Computed values

silicon (100)-(2×1) with a single hydrogen on each dimer atom, etch step (*Si)2(*SiH)Si(OH) + H2O(g) → (*Si)2Si(OH)2 + *SiH2 (H2O breaking the Si-Si dimer bond), 1.18 nm² slab cell by HSE06-D3(BJ)//r²SCAN+rVV10 (remark: r2SCAN+rVV10 missed its lab check on barriers) -> activation barrier (from the adsorbed state) 1.35 eV, transition-state energy (relative to the separated reactants) 0.92 eV, reverse barrier 1.89 eV
hydroxylated α-cristobalite SiO₂(101) with 4.9 single silanols per nm², reaction O-H* + VOCl3 → O-VOCl2* + HCl (first ligand exchange), in-plane supercell area 1.63 nm² by ωB97M-V//r²SCAN+rVV10 (remark: r2SCAN+rVV10 missed its lab check on barriers) -> activation barrier (from the adsorbed state) 0.62 eV, transition-state energy (relative to the separated reactants) 0.13 eV, reverse barrier (from the adsorbed products) 0.65 eV, overall barrier (largest rise from any state to a later one, desorption included) 0.62 eV